Calculated properties

compound & space group & case & functional & remark & result \\
\hline
CdSbSe2I & C2/m & - & PBEsol & doubtful & orientationally averaged effective hole mass (harmonic average) 0.838 m_0 \\
Be$_{2}$HgZnTe$_{2}$Se$_{2}$ & Cm & - & r²SCAN & - & orientationally averaged effective hole mass (harmonic average) 0.326 m_0; formation energy referenced to the P3m1 phases of Be$_{2}$HgZnTe$_{4}$ and Be$_{2}$HgZnSe$_{4}$ 22.82 meV per atom \\
GeBi$_{2}$S$_{4}$ & R-3m & nanosheet, layer count 2 & r²SCAN+rVV10 & doubtful & orientationally averaged effective hole mass (harmonic average) 0.965 m_0 \\
BaBi$_{2}$O$_{4}$ & R-3m & nanosheet, 1L nanosheet & r²SCAN+D3(BJ) & - & orientationally averaged effective hole mass (harmonic average) 0.956 m_0 \\
Y2Se3 & R-3c & - & r²SCAN & - & orientationally averaged effective hole mass (harmonic average) 0.506 m_0 \\
Mg$_{4}$Al$_{3}$GaS$_{10}$ & Cm & - & rev-vdW-DF2 & - & orientationally averaged effective hole mass (harmonic average) 0.813 m_0; formation energy referenced to the P-3m1 phases of Mg$_{2}$Ga$_{2}$S$_{5}$ and Mg$_{2}$Al$_{2}$S$_{5}$ 0.200 meV per atom \\
In$_{3}$BNP$_{3}$ & Cm & - & TPSS & doubtful: the gap is so narrow that the bands may be inverted & orientationally averaged effective hole mass (harmonic average) 0.314 m_0 \\
ordered Al$_{1.5}$Ga$_{0.5}$Se$_{3}$ & Cm & - & r²SCAN & - & orientationally averaged effective hole mass (harmonic average) 0.570 m_0; formation energy referenced to the I41md phases of Ga$_{2}$Se$_{3}$ and Al$_{2}$Se$_{3}$ 1.484 meV per atom \\